Formula, Case, Method, Force pulling the GeCl back (at 16.19 fs) [eV/Å], Force pulling the GeCl back (at 31.59 fs) [eV/Å], Force pulling the GeCl back (at 51.39 fs) [eV/Å], Force pulling the GeCl back (at 75.59 fs) [eV/Å], Force pulling the GeCl back (at 101.99 fs) [eV/Å], Force pulling the GeCl back (at 134.99 fs) [eV/Å]
"Si0.5Ge0.5(100)-(2×1), with one H on each dimer atom, then modified (H replaced by Cl: 4.9 per nm²)", "recoil ejection of GeCl from the surface, kick along the outward normal to the group GeCl as a whole, which has 2 Ge-Ge and 1 Ge-Si bonds to the surface and whose Ge lies 2.06 Å below the highest atom, 1.22 nm² cell at 0 K, one trajectory after a recoil of 7.038 eV", r²SCAN molecular dynamics, 3.00, 3.85, 2.05, 1.14, 1.04, 0.97